First-principles data

With DFT (r2SCAN), we obtain for a neutral Sb-on-P antisite in BaSb2P (C2/m) (32-atom cell, from the pure elements) a formation energy of 0.13 eV.
With WC, we obtain for a neutral Ru vacancy defect (VRu) in a sheet of RuS (36-atom supercell, Ru-rich conditions) (remark: doubtful: it includes the strain energy of another functional's geometry) a formation energy of 0.76 eV.
Calculations on a neutral La self-interstitial (La$_{\mathrm{i}}$) in La$_4$Rh$_3$ (No. 220) (28-atom supercell, Rh-rich conditions) with hybrid DFT (HSE06) (remark: doubtful: it includes the strain energy of another functional's geometry) yield a formation energy of 3.78 eV.
With DFT (r2SCAN), we obtain for a neutral Zr antisite on the Hf site (ZrHf) in HfZr$_3$Bi$_4$ (No. 59) (relative to the pure elements, supercell of 32 atoms) a formation energy of -0.45 eV.
With TM, we obtain for a neutral Nb vacancy in Ta3Nb2VC6 (C2/m) (36-atom cell, from the pure elements) (remark: doubtful: it includes the strain energy of another functional's geometry) a formation energy of 4.71 eV.
With hybrid DFT (HSE06), we obtain for a neutral Sn antisite on the La site (SnLa) (6-fold site) in La$_5$Ga$_2$Sn (No. 140) (relative to the pure elements, supercell of 32 atoms) (remark: doubtful: it includes the strain energy of another functional's geometry) a formation energy of -0.58 eV.
Calculations on a neutral Rh self-interstitial (Rh$_{\mathrm{i}}$) in Ca$_2$RhPd$_3$Ge$_4$ (No. 115) (relative to the pure elements, supercell of 40 atoms) with OFR2 (remark: doubtful: it includes the strain energy of another functional's geometry) yield a formation energy of 1.14 eV.
Calculations on a neutral Pt vacancy defect (VPt) (next to 4 Pt and 8 Zn) in RhPt$_5$Zn$_6$ (No. 10) (relative to the pure elements, supercell of 24 atoms) with DFT (PBEsol) yield a formation energy of 1.42 eV.
Calculations on a neutral Sb vacancy (3-fold site) in Sb3Se2 (R-3m) (35-atom cell, Sb-rich) with optB86b-vdW (remark: doubtful: it includes the strain energy of another functional's geometry) yield a formation energy of 0.88 eV.
With SevenNet-0 (machine-learned potential), we obtain for a neutral Ge antisite on the Te site (GeTe) in a sheet of GeTe (36-atom supercell, Ge-rich conditions) a formation energy of 0.61 eV.
Calculations on a neutral Ni antisite on the Zn site (NiZn) in Zr$_3$Ir$_2$NiZn$_2$Ga (No. 8) (relative to the pure elements, supercell of 27 atoms) with DFT (PBEsol) yield a formation energy of 0.55 eV.
With AM05, we obtain for a neutral La-on-Ca antisite in CaLaCo4 (F-43m) (24-atom cell, from the pure elements) (remark: doubtful: it includes the strain energy of another functional's geometry) a formation energy of -0.45 eV.
Calculations on a neutral W antisite on the Ru site (WRu) in WRuCo$_2$ (No. 123) (relative to the pure elements, supercell of 32 atoms) with DFT (PBEsol) yield a formation energy of 0.58 eV.
Calculations on a neutral Mg antisite on the Pd site (MgPd) (site 3 of 4) in Ca$_3$MgPd$_8$ (No. 8) (relative to the pure elements, supercell of 36 atoms) with PET-OMAD-S (machine-learned potential) yield a formation energy of -0.28 eV.
Calculations on a neutral Ru-on-W antisite (site 1 of 3) in W3MoRu12 (Pmm2) (32-atom cell, from the pure elements) with hybrid DFT (HSE06) (remark: doubtful: it includes the strain energy of another functional's geometry) yield a formation energy of 0.12 eV.
Calculations on a neutral Ti vacancy defect (VTi) in HfZr$_2$TiN$_4$ (No. 12) (relative to the pure elements, supercell of 32 atoms) with DFT (r2SCAN) yield a formation energy of 2.33 eV.